DFT results

Sr₂HfTiO₆ [#123] by mBJ -> electron band mass 0.95 m₀
In₃GaAl₂Sb₆ [#115], -1% biaxial strain in the (001) plane by DFT (PBEsol) -> calculated energy band gap 0.22 eV
Hf₂NbCr₂N₅ [#160], -2% biaxial strain in the (0001) plane by DFT-LDA -> relative change in the (0001) interplanar spacing 2.004 %
ScAgF₄ [#166] by SevenNet-0 (machine-learned potential) -> lowest zone-center optical phonon frequency (negative if imaginary) 69.97 cm-1
PbSnZr₂O₆ [#123] by vdW-DF-cx (remark: doubtful: it includes the strain energy of another functional's geometry) -> E_form -2.60 eV/atom
TaVN [#129] by DFT (PBEsol) -> C33 497.7 GPa, C44 131.0 GPa, direction-averaged ωp 5.113 eV, bare in-plane plasma frequency ωp,ab 5.800 eV, bare c-axis plasma frequency ωp,c 3.341 eV, ρ0λ averaged over transport directions 10.79 10⁻¹⁶ Ω m²
W₂MoSi₆ [#21], -1% biaxial strain in the (010) plane by DFT (PBEsol) (remark: without LO-TO splitting) -> top zone-centre optical mode 436 cm-1
Ni4GeSi [P-6m2], at 12 GPa by PET-OMat-S (machine-learned potential) -> volume per atom 10.8 Å³ per atom